Computed values

chromous chloride (Pnnm, no. 58) by HSE06 → calculated electronic band gap 3.50 eV
SnGe₂ (P3̄, no. 147) by r²SCAN → theoretical density 5.45 g/cm3, E_hull (compound itself excluded from the hull) 61 meV per atom, cohesive energy Ec 3.61 eV per atom, N(EF) 0.16 per eV per atom
ZrNbAl (Pmmm, no. 47) by r²SCAN → mean atomic volume 18.7 Å3/atom
MoSbO5 (P-1) by r2SCAN+rVV10 → mean atomic volume 12.5 Å3/atom
LiBeSc₅V₂N₈ (P2/m, no. 10) by r²SCAN → calculated electronic band gap 0.20 eV
Ir₃O₅ (Pm, no. 6) by r²SCAN (remark: the magnetic order is undecided) → highest magnetic moment on any atom 0.13 Bohr magnetons, Js 0.01 T, absolute spin polarisation at the Fermi level 0.00 %, FM stabilisation energy against the most favourable competing order 1 meV per magnetic atom
barium sulfate (P4/nmm, no. 129) by HSE06 → calculated minimum direct band gap 6.51 eV
ScIn3S6 (P21/m) by r2SCAN+rVV10 → enthalpy of formation -1.11 eV per atom
Mn₃MoN₄ (P3̄m1, no. 164) by r²SCAN → enthalpy of formation -0.61 eV per atom
YCo₂Cu₃ (Pmma, no. 51) by r²SCAN (remark: the magnetic order is undecided) → highest magnetic moment on any atom 1.65 Bohr magnetons, Js 0.35 T, absolute spin polarisation at the Fermi level 34 %
ferrous orthosilicate(111) (Fddd, no. 70) by r²SCAN → valence band maximum below the vacuum level 3.86 eV
GeTa₂Te₆ (C2/m, no. 12), spin polarization neglected by r2SCAN+rVV10 → mean atomic volume 27.0 Å3/atom